First-principles data

tetragonal TaW7 (P4/mmm, No. 123) by DFT-r2SCAN → E_form -0.06 eV/atom
hexagonal InNSc2 (P63/mmc, No. 194) by DFT-r2SCAN → E_form -1.33 eV/atom
rhombohedral Au2Pt3 (R-3m, No. 166) by DFT-r2SCAN → E_form 0.04 eV/atom
orthorhombic Cl3HgNa (Pnma, No. 62) by r2SCAN+rVV10 → E_form -1.32 eV/atom
monoclinic Ba5O21Si8 (C2/c, No. 15) by r2SCAN0 → E_form -3.25 eV/atom
hexagonal B6Sc2Ta (P6/mmm, No. 191) by DFT-r2SCAN → E_form -0.96 eV/atom
tetragonal Cu4S3Tl (P4/mmm, No. 123) by DFT-r2SCAN → E_form -0.30 eV/atom
orthorhombic ordered Cd0.8Zn0.2S (Cmc21, No. 36) by r2SCAN+rVV10 → E_form -0.82 eV/atom